{"compound": "YP₃O₉", "space_group": "No. 20", "method": "r2SCAN meta-GGA", "zz component of the Y electric-field-gradient tensor in its principal axis system [×10²¹ V/m²]": -6.65, "asymmetry parameter of the electric field gradient at Y": 0.73}
{"compound": "MgAgP (magnesium silver phosphide)", "space_group": "No. 194", "method": "r2SCAN meta-GGA", "zz component of the Mg electric-field-gradient tensor in its principal axis system [×10²¹ V/m²]": 0.24, "asymmetry parameter of the electric field gradient at Mg": 0.00, "size of the Mg NMR quadrupolar coupling CQ [MHz]": 1.14, "highest Mg NQR frequency [MHz]": 0.343, "zz component of the Ag electric-field-gradient tensor in its principal axis system [×10²¹ V/m²]": 15.5, "asymmetry parameter of the electric field gradient at Ag": 0.00}
{"compound": "LaSc₃Au₂ intermetallic", "space_group": "No. 26", "method": "r2SCAN meta-GGA", "zz component of the La electric-field-gradient tensor in its principal axis system [×10²¹ V/m²]": 11.1, "asymmetry parameter of the electric field gradient at La": 0.30, "size of the La NMR quadrupolar coupling CQ [MHz]": 55.2, "highest La NQR frequency [MHz]": 11.7}
{"compound": "Ag₄AuSn intermetallic", "space_group": "No. 38", "method": "r2SCAN meta-GGA", "zz component of the Sn electric-field-gradient tensor in its principal axis system [×10²¹ V/m²]": 5.68, "asymmetry parameter of the electric field gradient at Sn": 0.42}
{"compound": "ZrSi2", "space_group": "Fddd", "method": "r2SCAN meta-GGA", "zz component of the Zr electric-field-gradient tensor in its principal axis system [×10²¹ V/m²]": 2.96, "asymmetry parameter of the electric field gradient at Zr": 0.42, "size of the Zr NMR quadrupolar coupling CQ [MHz]": 12.6, "highest Zr NQR frequency [MHz]": 3.66, "zz component of the Si electric-field-gradient tensor in its principal axis system [×10²¹ V/m²]": -4.04, "asymmetry parameter of the electric field gradient at Si": 0.24}
{"compound": "Y₃NiAu intermetallic", "space_group": "No. 12", "method": "r2SCAN meta-GGA", "zz component of the Ni electric-field-gradient tensor in its principal axis system [×10²¹ V/m²]": 5.32, "asymmetry parameter of the electric field gradient at Ni": 0.39, "size of the Ni NMR quadrupolar coupling CQ [MHz]": 20.8, "highest Ni NQR frequency [MHz]": 10.7}
{"compound": "Ni₂PdCu₃ intermetallic", "space_group": "No. 166", "method": "r2SCAN meta-GGA", "zz component of the Pd electric-field-gradient tensor in its principal axis system [×10²¹ V/m²]": 0.34, "asymmetry parameter of the electric field gradient at Pd": 0.00, "size of the Pd NMR quadrupolar coupling CQ [MHz]": 5.48, "highest Pd NQR frequency [MHz]": 1.64, "zz component of the Cu electric-field-gradient tensor in its principal axis system [×10²¹ V/m²]": 1.72, "asymmetry parameter of the electric field gradient at Cu": 0.63}
{"compound": "K₂CdPdF₆ (potassium cadmium palladium fluoride)", "space_group": "No. 225", "method": "r2SCAN meta-GGA", "zz component of the K electric-field-gradient tensor in its principal axis system [×10²¹ V/m²]": -0.005, "asymmetry parameter of the electric field gradient at K": 0.00, "size of the K NMR quadrupolar coupling CQ [MHz]": 0.0078, "highest K NQR frequency [MHz]": 0.0039, "zz component of the Cd electric-field-gradient tensor in its principal axis system [×10²¹ V/m²]": 0.159, "asymmetry parameter of the electric field gradient at Cd": 0.00}